{"compound": "Si–N bond cleavage in Si(OH)3-N(SiH3)2 (a silicon nitride cluster model) by HF2⁻ with NH4⁺ in aqueous solution", "system": "with 3 extra water molecules treated explicitly, 1 mol L⁻¹ preassembled etchant, via an associative pathway", "method": "r2SCAN-D4/SMD//B3LYP-D4", "remark": "this method missed its lab check; the change with temperature is unreliable; ωB97M-V's Si-N barriers are far below those from measured etch rates", "log10 of the Eyring rate constant per bond (s⁻¹) at 80 °C and 1 M preassociated etchant": 1.7}
{"compound": "the aqueous oxidation of the Si-H bond of SiH(SiH3)2-H (a cluster model of silicon) by H2O2 with HCl", "system": "3 further explicit waters, etchant at 1 mol/L, its parts already together, one-step oxidation", "method": "LC-ωPBE-D3(BJ)/SMD//B3LYP-D4", "remark": "this method missed its lab check; the change with temperature is unreliable", "log10 of the Eyring rate constant per bond (s⁻¹) at 80 °C and 1 M preassociated etchant": -12.3}
{"compound": "HF-mediated Si–Ge bond scission in the SiGe model cluster SiH2(GeH3)-GeH3 in water", "system": "3 extra explicit H2O, [etchant] = 1 M, associative pathway", "method": "r2SCAN-D4/SMD//B3LYP-D4", "remark": "this method missed its lab check; the change with temperature is unreliable; ωB97M-V's barriers for Ge and SiGe are far above those from measured etch rates", "log10 of the per-bond transition state theory rate in s⁻¹ at 80 °C in 1 M etchant": -1.8}
{"compound": "the aqueous cleavage of the Si-H bond of Si(GeH3)(SiH3)2-H (a cluster model of SiGe) by water", "system": "3 further explicit waters, in pure water, associative path", "method": "LC-ωPBE-D3(BJ)/SMD//B3LYP-D4", "remark": "this method missed its lab check; the change with temperature is unreliable", "decadic logarithm of the Eyring–Polanyi rate per bond in s⁻¹ at 80 °C in neat water": -9.7, "decadic logarithm of the Eyring–Polanyi rate per bond in s⁻¹ at 160 °C in neat water": -7.1}
{"compound": "reaction in which HF cleaves the Ti–N bond of Ti(OH)3-NH2, a model fragment of an oxidised titanium nitride surface, in an aqueous medium", "system": "3 additional explicit waters, etchant concentration 1 mol/L, via initial coordination of the entering group to the metal", "method": "LC-ωPBE-D3(BJ)/SMD//B3LYP-D4", "remark": "this method missed its lab check; the change with temperature is unreliable; the metal has fewer neighbors than in many solids, so may react far more easily than its film; the metal may hold too few waters; ωB97M-V's barriers on metals are below measured ones", "log10 of the per-bond transition state theory rate in s⁻¹ at 80 °C in 1 M etchant": 7.5}
{"compound": "Ge–Si bond-breaking reaction in the etching of SiGe by aqueous HF2⁻ with NH4⁺, modeled by the GeH2(SiH3)-SiH3 cluster", "system": "reactants plus 3 explicit H2O, preformed etchant complex conc. 1 M, direct non-adduct route", "method": "ωB97M-V/C-PCM//B3LYP-D4", "remark": "this method missed its lab check; the change with temperature is unreliable; ωB97M-V's barriers for Ge and SiGe are far above those from measured etch rates", "log10 of the Eyring rate constant per bond (s⁻¹) at 80 °C and 1 M preassociated etchant": -13.8}
{"compound": "the aqueous cleavage of the B-O bond of [B(OH)3-OH]⁻ by HF", "system": "3 further explicit waters, etchant at 1 mol/L, dissociative path", "method": "ωB97M-V/C-PCM//B3LYP-D4", "remark": "this method missed its lab check; the change with temperature is unreliable", "log10 of the per-bond transition state theory rate in s⁻¹ at 80 °C in 1 M etchant": 8.3}
{"compound": "the aqueous cleavage of the Si-Br bond of SiH2(SiH3)-Br (a cluster model of silicon after a halogen's etch) by water", "system": "3 further explicit waters, in pure water, associative path", "method": "ωB97M-V/C-PCM//B3LYP-D4", "remark": "this method missed its lab check; the change with temperature is unreliable; rough, as its top isn't a saddle", "decadic logarithm of the Eyring–Polanyi rate per bond in s⁻¹ at 80 °C in neat water": 7.7, "decadic logarithm of the Eyring–Polanyi rate per bond in s⁻¹ at 160 °C in neat water": 7.4}
{"compound": "the aqueous cleavage of the Si-N bond of Si(NH2)3-NHSiH3 (a cluster model of silicon nitride) by HF2⁻", "system": "3 further explicit waters, etchant at 1 mol/L, associative path", "method": "ωB97M-V/C-PCM//B3LYP-D4", "remark": "this method missed its lab check; the change with temperature is unreliable; probably overstates the barrier, as another protonated group would leave first; ωB97M-V's Si-N barriers are far below those from measured etch rates", "log10 of the per-bond transition state theory rate in s⁻¹ at 80 °C in 1 M etchant": 2.6}
{"compound": "Si–N bond cleavage in SiF3-NHSiH3 (a silicon nitride cluster model) by HF2⁻ with NH4⁺ in aqueous solution", "system": "with 3 extra water molecules treated explicitly, 1 mol L⁻¹ preassembled etchant, via an associative pathway", "method": "r2SCAN-D4/SMD//B3LYP-D4", "remark": "this method missed its lab check; the change with temperature is unreliable; rough, as its top isn't a saddle; ωB97M-V's Si-N barriers are far below those from measured etch rates", "log10 of the Eyring rate constant per bond (s⁻¹) at 80 °C and 1 M preassociated etchant": 7.4}
{"compound": "aqueous hydrolysis of the silicon–nitrogen bond by H2O in silicon nitride modeled as the Si(NH2)3-N(SiH3)2 cluster", "system": "associative pathway in pure water, 3 extra explicit H2O", "method": "ωB97M-V/C-PCM//B3LYP-D4", "remark": "this method missed its lab check; the change with temperature is unreliable; probably overstates the barrier, as another protonated group would leave first; ωB97M-V's Si-N barriers are far below those from measured etch rates", "decadic logarithm of the Eyring–Polanyi rate per bond in s⁻¹ at 80 °C in neat water": -1.6, "decadic logarithm of the Eyring–Polanyi rate per bond in s⁻¹ at 160 °C in neat water": -0.6}
{"compound": "HF-mediated Ge–Sn bond scission in the GeSn model cluster GeH3-SnH3 in water", "system": "with 3 extra water molecules treated explicitly, 1 mol L⁻¹ etchant, direct pathway involving no adduct", "method": "PBE0-D3(BJ)/SMD//B3LYP-D4", "remark": "this method missed its lab check; the change with temperature is unreliable", "log10 of the per-bond transition state theory rate in s⁻¹ at 80 °C in 1 M etchant": -9.4}
{"compound": "aqueous oxidation of the Si-Sb bond of SiH2(OH)-SbH2 (a cluster model of antimony-doped silicon) by H2O2", "system": "3 additional explicit water molecules, 1 M etchant, stepwise oxidation", "method": "r2SCAN-D4/SMD//B3LYP-D4", "remark": "this method missed its lab check; the change with temperature is unreliable", "log10 of the per-bond transition state theory rate in s⁻¹ at 80 °C in 1 M etchant": 0.7}
{"compound": "the aqueous cleavage of the Si-O bond of Si(OCH3)2(CH=CH2)-OCH3 by OH⁻", "system": "3 further explicit waters, etchant at 1 mol/L, associative path", "method": "r2SCAN-D4/SMD//B3LYP-D4", "remark": "this method missed its lab check; the change with temperature is unreliable", "log10 of the per-bond transition state theory rate in s⁻¹ at 80 °C in 1 M etchant": 1.5}
{"compound": "reaction of the silicon oxynitride model cluster Si(OSiH3)(NH2)2-NHSiH3 with HF and H3O⁺ in water to break the Si–N bond", "system": "with 3 extra water molecules treated explicitly, 1 mol L⁻¹ preassembled etchant, via an associative pathway", "method": "LC-ωPBE-D3(BJ)/SMD//B3LYP-D4", "remark": "this method missed its lab check; the change with temperature is unreliable; probably overstates the barrier, as another protonated group would leave first; ωB97M-V's Si-N barriers are far below those from measured etch rates", "log10 of the Eyring rate constant per bond (s⁻¹) at 80 °C and 1 M preassociated etchant": 8.6}
{"compound": "Ge-Si bond rupture by the OH⁻ anion in aqueous media for the native-oxide-capped SiGe cluster model Ge(OSiH3)2(SiH3)-SiH3", "system": "3 extra explicit H2O, [etchant] = 1 M, associative pathway", "method": "LC-ωPBE-D3(BJ)/SMD//B3LYP-D4", "remark": "this method missed its lab check; the change with temperature is unreliable; rough, as its top isn't a saddle; ωB97M-V's barriers for Ge and SiGe are far above those from measured etch rates", "log10 of the per-bond transition state theory rate in s⁻¹ at 80 °C in 1 M etchant": -1.3}
{"compound": "aqueous reaction Si(OH)F2-OH + H3PO4 (Si-O bond cleavage)", "system": "3 extra explicit H2O, [etchant] = 1 M, associative pathway", "method": "ωB97M-V/C-PCM//B3LYP-D4", "remark": "this method missed its lab check; the change with temperature is unreliable", "log10 of the per-bond transition state theory rate in s⁻¹ at 80 °C in 1 M etchant": 6.6, "log10 of the per-bond transition state theory rate in s⁻¹ at 160 °C in 1 M etchant": 5.9}
{"compound": "the aqueous cleavage of the Si-N bond of SiF3-NHSiH3 (a cluster model of silicon nitride) by acid hydrolysis with H3O⁺", "system": "3 further explicit waters, etchant at 1 mol/L, associative path", "method": "DLPNO-CCSD(T)/CBS//B3LYP-D4 plus ωB97M-V/SMD solvation", "remark": "this method missed its lab check; the change with temperature is unreliable; probably too high, as the hydronium must stay beside the bond; ωB97M-V's Si-N barriers are far below those from measured etch rates", "log10 of the per-bond transition state theory rate in s⁻¹ at 80 °C in 1 M etchant": 1.9, "log10 of the per-bond transition state theory rate in s⁻¹ at 160 °C in 1 M etchant": 2.0}
{"compound": "the aqueous cleavage of the Ge-O bond of GeCl3-OGeH3 (a cluster model of GeO2) by HF2⁻", "system": "3 further explicit waters, etchant at 1 mol/L, associative path", "method": "r2SCAN-D4/SMD//B3LYP-D4", "remark": "this method missed its lab check; the change with temperature is unreliable; rough, as its top isn't a saddle", "log10 of the per-bond transition state theory rate in s⁻¹ at 80 °C in 1 M etchant": 5.4}
{"compound": "Si–C bond cleavage in the SiC or SiCO cluster model SiF3-CH(SiH3)2 by F⁻ in aqueous solution", "system": "3 extra explicit H2O, [etchant] = 1 M, associative pathway", "method": "r2SCAN-D4/SMD//B3LYP-D4", "remark": "this method missed its lab check; the change with temperature is unreliable", "log10 of the per-bond transition state theory rate in s⁻¹ at 80 °C in 1 M etchant": -2.6}
{"compound": "the aqueous cleavage of the Zr-O bond of Zr(OH)3-OSi(OH)3 (a cluster model of a silicate of Zr) by HF", "system": "3 further explicit waters, etchant at 1 mol/L, a path on which the metal first binds the new group", "method": "PBE0-D3(BJ)/SMD//B3LYP-D4", "remark": "this method missed its lab check; the change with temperature is unreliable; the metal has fewer neighbors than in many solids, so may react far more easily than its film; the metal may hold too few waters; ωB97M-V's barriers on metals are below measured ones; forms with a further bridge, which can be much lower, were left out", "log10 of the per-bond transition state theory rate in s⁻¹ at 80 °C in 1 M etchant": 5.5}
{"compound": "aqueous oxidation of the Ge-Si bond of GeH2(SiH3)-SiH3 (a cluster model of SiGe) by peracetic acid with HF", "system": "+3 explicit H2O, [preassociated etchant] = 1 M, one-step oxidation", "method": "PBE0-D3(BJ)/SMD//B3LYP-D4", "remark": "this method missed its lab check; the change with temperature is unreliable; ωB97M-V's barriers for Ge and SiGe are far above those from measured etch rates", "log10 of the Eyring rate constant per bond (s⁻¹) at 80 °C and 1 M preassociated etchant": -2.9}
{"compound": "Sn–O bond cleavage by HF in the tin silicate cluster model Sn(OH)3-OSi(OH)3 in aqueous solution", "system": "3 additional explicit waters, etchant concentration 1 mol/L, via initial coordination of the entering group to the metal", "method": "r2SCAN-D4/SMD//B3LYP-D4", "remark": "this method missed its lab check; the change with temperature is unreliable; the metal has fewer neighbors than in many solids, so may react far more easily than its film; the metal may hold too few waters; ωB97M-V's barriers on metals are below measured ones; forms with a further bridge, which can be much lower, were left out", "log10 of the per-bond transition state theory rate in s⁻¹ at 80 °C in 1 M etchant": 5.5}
{"compound": "aqueous-phase reaction of SiH(OH)2–OSiH3 (HSQ cluster model) with HF plus H3O⁺ that breaks the Si–O bond", "system": "with 3 extra water molecules treated explicitly, 1 mol L⁻¹ preassembled etchant, via an associative pathway", "method": "DLPNO-CCSD(T)/CBS//B3LYP-D4 plus ωB97M-V/SMD solvation", "remark": "this method missed its lab check; the change with temperature is unreliable", "log10 of the Eyring rate constant per bond (s⁻¹) at 80 °C and 1 M preassociated etchant": 1.8}